Within rev-vdW-DF2//r2SCAN+rVV10, the reaction NH3(g) + CH3* → NH2* + CH4(g) (exchange with a surface group; the molecule's H atom bonds to the surface group's C atom, and the rest of the molecule stays on the surface) at a surface Ga atom on otherwise H-terminated GaN(0001) with one Si atom substituted at the nearest equivalent top-layer site not bonded to the reaction site (fractional H surface coverage 0.75, Ga-H at a neighbouring site, slab supercell with 1.05 nm² surface area per side) (remark: not checked against measurements) is found to have an activation energy from the adsorbed state of 1.42 eV, a ΔETS with reactants at infinite separation as reference of -0.30 eV and a barrier for the back reaction of the adsorbed products of 0.21 eV.

a proton forming a bond with one N atom in the 180° (213̄0) domain wall of wurtzite-structured GaN (IDB* domain wall, kink-to-kink distance 2½ cells, step carried by the kinks already present, charge state q = +1, planar defect density of 1 per 87 Å² of wall) was studied in r2SCAN+rVV10, where its smallest H bond length, most stable domain-wall configuration equals 1.02 Å, its Bader charge on H at the lowest-energy domain-wall site equals 0.30 e, its d_min(H) in the preferred domain equals 1.01 Å and its QTAIM (Bader) net charge of H in its favored domain equals 0.25 e.

the gas-phase electron-impact dissociative ionization Ni(O₂CH) + e⁻ → Ni⁺ + O₂CH + 2e⁻ was studied in r2SCAN-D4//ωB97X-D3(BJ) (remark: not checked against measurements), where its thermodynamic threshold energy at 0 K equals 12.10 eV.

Hf₀.₅Zr₀.₅O₂:Ge (18.8 cat%) in the monoclinic P21/c phase (fully relaxed Hf₁₃Zr₁₃Ge₆O₆₄ supercell, one special quasi-random structure) was studied in HSE06 on r2SCAN+rVV10 geometries (remark: not checked against measurements; the monoclinic phase is strongly distorted), where its theoretical band gap Eg (counting any defect levels) equals 5.17 eV.

Within r2SCAN+rVV10, the removal of one surface atom as Cu(g) on I/Cu(111) with 4.6 I atoms nm⁻² adsorbed on the originally clean surface (0.66 nm² surface cell) (remark: not checked against measurements; an upper bound) is found to have a lowest removal energy found among the sites, with any ligands supplied by the surface of 4.75 eV.

Within scalar-relativistic Hartree-Fock, an isolated pair of neutral He atoms (lowest electronic state found, head-on collision, by centre-of-mass energy) (remark: the same calculation in r2SCAN missed its lab check on noble gases' repulsion below 80 eV) is found to have a r_min at 1 eV of 1.349 Å, a r_min at 3 eV of 1.081 Å, a r_min at 10 eV of 0.776 Å, a r_min at 30 eV of 0.4838 Å, a r_min at 100 eV of 0.2308 Å and a r_min at 300 eV of 0.1156 Å.

The reaction Si-O + H2O → Si-OH + H-O of one molecule with one Si-O bond in Si₂N₂O glass (at one 1.67 Å bond picked for a low product, with the attacked Si bonded to 2 O and 2 N, and the leaving O to 2 Si at an angle of 89° to the bond, in the product) was studied in r2SCAN+rVV10 (remark: a learned potential made the glass; other bonds change too), where its attacked-Si Bader charge equals 3.18 e, its q_Bader(leaving O) equals -1.48 e, its Bader effective charge of the O atom originating from the molecule equals -1.51 e and its q_Bader(transferred H) equals 0.65 e.

The reaction BH3(g) → BH2* + H* (dissociative adsorption) at the two atoms of one dimer (bare Si and bare Si) on clean Si₀.₅Ge₀.₅(001)-(2×1) (2.46 nm² surface cell) was studied in r2SCAN+rVV10 (remark: one random arrangement of the alloy), where its transition-state interatomic distance of the B–Si bond made in the reaction equals 1.97 Å, its transition-state interatomic distance of the H–Si bond made in the reaction equals 1.52 Å, its TS bond length of the B–H bond that is cleaved equals 1.96 Å and its lower bound on the magnitude of the imaginary frequency at the transition state equals 264 cm-1.

A native C interstitial adjacent to Ga on the Si site in 4H-carborundum (4H polytype, charge -1, Cs symmetry, local vibrational mode: the highest of 2, mainly a stretch of C-C) was studied in HSE06 at r2SCAN's lattice, where its harmonic vibrational frequency equals 1607 cm-1.

Within ωB97X-D3(BJ), gaseous GeCl3(NEtMe)⁺ (doublet, cation of: trichloro(ethylmethylamino)germane) (remark: the ion is at best metastable) is found to have a net Hirshfeld charge on the Ge atom of 0.50 e, a Hirshfeld charge per Cl atom of -0.03 e, a NMeEt ligand charge (Hirshfeld) of 0.57 e, a Hirshfeld ρs(Ge) of 0.03, a Hirshfeld atomic spin population of each Cl of 0.02 and a NEtMe spin population (Hirshfeld) of 0.95.

layered hexagonal (held flat) Al0.67Sc0.33N with Ti on 4.17% of the cation sites and C on 4.17% of the anion sites (stress-free, one quasi-random Al30Sc16Ti2C2N46 cell) was studied in HSE06 on r2SCAN+rVV10 geometries (remark: not checked against measurements), where its VBO vs. wurtzite phase, anion-site alignment equals 0.96 eV and its lowest unoccupied level relative to that of the wurtzite phase, aligned at the anions equals -0.67 eV.

Sn on P's site at the intrinsic stacking fault on (111) in InP [F-43m] (charge -1) was studied in r2SCAN (VASP), where its QTAIM charge of Sn in the site adjacent to the fault plane equals -0.3 e, its d_min(Sn–In) at the site closest to the fault plane equals 2.696 Å, its off-center displacement of Sn at the site closest to the fault plane equals 0.02 Å, its net atomic charge of Sn from Bader analysis, far from the fault equals -0.3 e, its minimum Sn–In distance far from the fault plane equals 2.695 Å and its Sn off-site displacement (far from the fault plane) equals 0.00 Å.

Within scalar-relativistic PBE0, an isolated Si⁰–I⁰ atom pair (head-on impact, CM-frame energies, lowest electronic state obtained) (remark: not checked against measurements) is found to have a r_min at 1000 eV of 0.561 Å and a r_min at 3000 eV of 0.3766 Å.

Within r2SCAN+rVV10, the reaction La-O-H* + HfCl4 → La-O-HfCl3* + HCl (next cycle's ligand exchange; following O-H* + LaCp3 → O-La(C5H5)2* + CpH and then O-La(C5H5)2* + H2O → O-La(C5H5)(OH)* + CpH and then O-La(C5H5)(OH)* + H2O → O-La(OH)2* + CpH; the grafted La is bonded to two O and two OH of the surface) on low-cristobalite SiO₂(101) with 4.9 single silanol groups per square nanometre (1.63 nm² surface cell) (remark: not checked against measurements; other bonds change too; the reference surface relaxed to a lower form) is found to have a net reaction energy including product desorption, from separated reactants to separated products of -0.26 eV, a reaction energy excluding product desorption (separated reactants to adsorbed products) of -0.68 eV and a desorption energy of the volatile product of 0.42 eV.

The C recoil in carbon [#227] (primary knock-on atom with 4 bonds to C, given 27.1 eV of kinetic energy along [-0.04 -0.73 1], 35° from head-on with a bonded neighbor, aimed 0.4 Å wide of the C atom 2.5 Å ahead, one 184-atom simulation at 0 K) was studied in r2SCAN molecular dynamics, where its recoil atom displacement after 2.16 fs equals 0.44 Å, its recoil atom displacement after 3.25 fs equals 0.63 Å, its recoil atom displacement after 5.04 fs equals 0.89 Å, its recoil atom displacement after 7.22 fs equals 1.15 Å, its recoil atom displacement after 10.78 fs equals 1.45 Å and its recoil atom displacement after 15.83 fs equals 1.65 Å.

Within r²SCAN, InGaZnO4 (R3m) with Hf on 11.1% of the Ga sites (1.4×10²¹ cm⁻³) (crystal with Ga and Zn in separate layers, periodic array of neutral dopants, at the undoped r2SCAN lattice, no spin-orbit coupling) (remark: the same calculation in HSE06 missed its lab check) is found to have a theoretical band gap change of the undoped host at the same electron concentration in a jellium background of -0.002 eV, an increase in the optical gap ΔEg,opt (undoped host, equal electron density in jellium) of 1.355 eV, an electron optical effective mass (undoped host, same electron concentration, jellium background) of 0.465 m0 and an unscreened ħω_p (undoped host, same electron count, jellium background) of 2.01 eV.